Simulation summary

We ran r²SCAN+rVV10 on the reaction NH2* + triazole → C2H2N3* + NH3 (triazole = 1,2,4-triazole) on a-Si3N4 with 4.3 NH2/nm² and 4.3 NH/nm² (1.16 nm² supercell) (remark: its edge-sharing tetrahedra may be unusually reactive; one patch of a glass that a learned potential made; the slab has a lower form) and found that its Si–N bond length of the newly formed bond in the product is 1.78 angstrom.

We ran r²SCAN+rVV10 on the reaction SiH2(g) + NH2* → NH(SiH3)* (insertion in a surface bond) at a surface Ga atom on otherwise H-covered GaN(0001) (H on three top atoms in four, a neighbouring Ga bears H, 1.05 nm² cell) (remark: the surface rearranged as it relaxed) and found that its length of the newly formed Si-N bond in the product is 1.69 angstrom and its length of the newly formed Si-H bond in the product is 1.47 angstrom.